Simulation summary

Ba3Bi2O8 in R-3m by r²SCAN+D3(BJ) -> hole mass (harmonic mean over directions) 0.834 m_e
zincblende BP in F4̄3m, [001]–[110] shear strain: +3% by DFT (PBEsol) -> energy relative to the unstrained cell 6.100 meV/atom, shear stress 5.644 GPa